First-principles data

crystal  system  functional  remark  Zn 4s component of the MO hosting the attached electron after dissociation of the anion [%]  C 2p component of the MO hosting the attached electron after dissociation of the anion [%]  C 2s component of the MO hosting the attached electron after dissociation of the anion [%]  portion of the attached electron's MO in the fragmented anion not spanned by the occupied free-atom shells [%]  root-mean-square radius of the orbital occupied by the excess electron in the dissociated anion [angstrom]
gaseous ZnEt2(OMe2)  name: (dimethyl ether)diethylzinc  ωB97M-V//ωB97X-D3(BJ)  more diffuse functions might bind the anion more; the ion is at best metastable  28  13  7  48  3.0